crystal, symmetry, system, functional, remark, result
zinc interstitial in amorphous Na₂Si₂O₅, -, "for q = 0, averaged over cells with only the lowest-energy site of each counted", r2SCAN, this method missed its lab check; a learned potential made the glass, "d_min(Zn–X), X = any neighbouring atom 2.04 Å"
GaAs, F-43m, "Zn on Ga's site at the As core of the perfect 60° dislocation, Burgers vector 1/2⟨110⟩, line along ⟨110⟩, glide plane (111), core structure: glide set, with a 5/7 ring and a single period, one defect per 16.0 Å of line", r2SCAN, -, "nearest-neighbour distance of Zn in the bulk, charge state -1 2.43 Å; Löwdin charge of Zn in the bulk, charge state -1 1.26 e"